Calculated properties

MnHfO3 (R3c) | DFT-PBE | calculated largest gap near EF: 2.036 eV | calculated occupied-unoccupied gap: 2.036 eV
Sb3ScSe2Te4, titanium substitutional on antimony (site 2 of 3) in a sheet, site fraction 1/6 | DFT-PBE | calculated largest gap near EF: 0.672 eV | calculated occupied-unoccupied gap: 0.023 eV
ordered ZnGa1.5Al0.5O4 (R-3m, no. 166), neutral oxygen-site vacancy (next to 1 Al, 2 Ga and 1 Zn), simulation box of 28 atoms | HSE06@PBE | calculated largest gap near EF: 2.518 eV | calculated occupied-unoccupied gap: 2.518 eV
ordered Ge1.5Si1.5N4 (Pm, no. 6) | revPBE+D3 | calculated largest gap near EF: 3.580 eV | calculated occupied-unoccupied gap: 3.580 eV